Calculated properties

Calculations on the reaction C7H5O2* + H* → PhCOOH at a full inhibitor layer of benzoic acid (bound by PhCOOH + OH* → C7H5O2* + H2O; 5.0 per nm²) on OH-terminated amorphous HfO₂ (6.7 OH nm⁻²) (A = 1.19 nm² per cell) with r²SCAN+rVV10 (remark: one patch of a glass that a learned potential made) yield a H–O separation at the saddle point for the bond that forms of 1.07 Å, a dTS(O–H) of the bond cleaved in the reaction of 1.46 Å, an O-Hf interatomic distance at the TS geometry (shorter of two bonds broken in the reaction) of 2.34 Å, an oxygen–hafnium distance in the transition state for the longer of the two such bonds broken in the reaction of 3.48 Å, a lower bound on the imaginary frequency of the transition state of 467 cm-1 and a zero-point energy (ZPE) correction to the activation barrier of -0.10 eV.

Calculations on the reaction Mo(CO)2(NO)* + H2 → MoH(CO)2(NO)* + H* (with that H on an atom that held the fragment) on amorphous TiO2 with 4.1 OH per nm², carrying the product of O-H* + Mo(MeCp)(CO)2(NO) → O-Mo(CO)2(NO)* + MeCpH (1.46 nm² cell) with r²SCAN+rVV10 (remark: one patch of a glass that a learned potential made) yield a H–O separation at the saddle point for the bond that forms of 1.23 Å, a Mo–H separation at the saddle point for the bond that forms of 1.98 Å, an interatomic H–H distance at the TS for a bond that breaks of 1.04 Å, a lower bound on the imaginary frequency of the transition state of 980 cm-1 and a ZPE correction to the transition-state energy, relative to the separated reactants of 0.09 eV.

With r²SCAN+rVV10, we obtain for the reaction O-H* + Cu(hfac)2 → O-Cu(hfac)* + Hhfac (Cu(hfac)2 = bis(hexafluoroacetylacetonato)copper) on amorphous SiO2 with 4.1 OH per nm² (2.90 nm² cell) (remark: one patch of a glass that a learned potential made; the slab has a lower form) a H–O separation at the saddle point for the bond that forms of 1.07 Å, a Cu–O separation at the saddle point for the bond that forms of 1.96 Å, a dTS(O–H) of the bond cleaved in the reaction of 1.40 Å, a Cu-O interatomic distance at the TS geometry (shorter of two bonds broken in the reaction) of 1.97 Å, a copper–oxygen distance in the transition state for the longer of the two such bonds broken in the reaction of 2.62 Å and a lower bound on the imaginary frequency of the transition state of 167 cm-1.

With r²SCAN+rVV10, we obtain for the reaction Ru(acac)(CO)2* + H2 → RuH(CO)2* + Hacac on amorphous MoO3 with 4.1 OH per nm² (a model of molybdenum's native oxide), carrying the product of O-H* + Ru(acac)2(CO)2 → O-Ru(acac)(CO)2* + Hacac (A = 1.46 nm² per cell) (remark: one patch of a glass that a learned potential made; the precursor's own reaction is doubtful) a H–O separation at the saddle point for the bond that forms of 1.74 Å, a Ru–H separation at the saddle point for the bond that forms of 2.11 Å, an interatomic H–H distance at the TS for a bond that breaks of 0.77 Å, a Ru-O interatomic distance at the TS geometry (shorter of two bonds broken in the reaction) of 2.08 Å, a ruthenium–oxygen distance in the transition state for the longer of the two such bonds broken in the reaction of 2.67 Å and a lower bound on the imaginary frequency of the transition state of 473 cm-1.